Computed values

DFT-LDA predicts that CeO2 (space group P4_2/mnm) has a static k value of 23.7. Experimentally, CeO2 (Fm-3m) has a static permittivity of 26 (bulk). GGA-PBE gives Mg3Cu3As4 (space group P-43m) (+2% biaxial strain in the (001) plane) a density ρ of 4.500 g/cc, a mean nearest-neighbour distance of 2.538 angstrom, a shortest center-to-vertex distance in the Mg coordination polyhedron of 2.699 angstrom, a distance from magnesium to the furthest atom in its first coordination sphere of 3.005 angstrom and a strain component in the direction normal to (001) of -2.343 %. r2SCAN meta-GGA predicts that Mn2O3 (space group R-3c) (NSP calculation) (remark: doubtful: it includes the strain energy of another functional's geometry) has an energy relative to the FM-initialized state of 1010 meV per Mn atom. PET-OMat-S (machine-learned potential) predicts that NbTaN2 (space group P-6m2) has an elastic tensor component C44 of 194.2 GPa, a νH of 0.230, a speed of sound (longitudinal, polycrystalline) of 7.399 km/s, an aggregate shear-wave velocity VS of 4.379 km/s and an elastic Debye temperature θD of 648.9 K. GGA-PBEsol gives Sn2GeSi (space group Pmm2) (under biaxial strain of -1.5% in the (001) plane) a volume of 27.1 A^3/atom. PET-MAD-S 1.6 (machine-learned potential) predicts that LiCaPb2 (space group F-43m) has a volume of 27.8 A^3/atom. GGA-PBE gives 3R-MoSSe (space group R3m) (under biaxial strain of -1% in the (0001) plane) an average electron effective mass of 0.53 m_0. GFN1-xTB (tight binding) predicts that In3GaN4 (space group P-43m) ((110)-plane biaxial strain: +3.6%, cell clamped out of plane) has a ΔE vs. the undeformed cell of 22.70 meV/atom and an avg. in-plane stress (+ = tension) of 5.817 GPa. MEAM (force field) gives MnFeNi6 (space group Fm-3m) a volume of 11.3 A^3/atom. GGA-PBE gives MgIn3 (space group Pm-3m) a heat of formation of -0.04 eV/atom. CHGNet 0.3.0 (machine-learned potential) predicts that ZrN (space group P6_3/mmc) (under biaxial strain of -0.5% in the (0001) plane) has a lowest ω_opt(Γ) (< 0 if imaginary) of 105.0 cm-1. PET-OMAD-S (machine-learned potential) predicts that a 2D slab of HfS2 (keeping the PtS2 lattice) has a lowest ω_opt(Γ) (< 0 if imaginary) of 141.2 cm-1. GGA-PBE predicts that Li2PbO2 (space group C2/c) has a volume of 15.1 A^3/atom. GGA-PBEsol predicts that BiNbAs2Cl2 (space group P-6m2) has a computed electronic band gap of 0.00 eV. r2SCAN meta-GGA predicts that SnS2 (space group Fm-3m) has a near-Fermi-level density of states (DOS, window half-width ≈ 0.2 eV) of 0.822 states/eV per atom. PET-OMat-S (machine-learned potential) gives Ge3C (space group P3m1) a lowest ω_opt(Γ) (< 0 if imaginary) of 74.79 cm-1.